Simulation summary

HSE06 predicts that a Sc-on-Hf substitution adjacent to a Si-on-Hf substitution in ferroelectric orthorhombic HfO$_{2}$ (charge -2, spin 1/2, about C1 symmetry, nucleus: O with 3 Hf at 2.07 to 2.18 Å, 2.58 Å from the atom with the most spin) (remark: the electron may be partly the host's own) has a p-orbital spin population in the atom's PAW sphere of 0.014 electrons.

HSE06 predicts that N on O's site next to Zn on Al's site in α-Al2O3 (R-3c) (charge 0, spin 1, about C1 symmetry, nucleus: N with 3 Al at 1.90 to 2.23 Å and 1 Zn at 2.28 Å, part of the defect and with the most spin) has a p-orbital spin population in the atom's PAW sphere of 1.050 electrons.

HSE06 gives Na on Al's site in wurtzite AlN (P63mc) (charge 0, spin 1, about Cs symmetry, nucleus: N with 3 Al at 1.81 to 1.82 Å and 1 Na at 2.15 Å, 3.6 Å from the atom with the most spin) a p-orbital spin population in the atom's PAW sphere of 0.044 electrons.

HSE06 gives a Mg-on-Zr substitution adjacent to a Ta-on-Zr substitution in monoclinic O$_{2}$Zr (P2$_{1}$/c, monoclinic) (charge 0, spin 1/2, about C1 symmetry, nucleus: O with 2 Zr at 2.02 Å and 1 Mg at 2.12 Å, 2.73 Å from the atom with the most spin) (remark: this charge is never the stable one) a p-orbital spin population in the atom's PAW sphere of 0.028 electrons.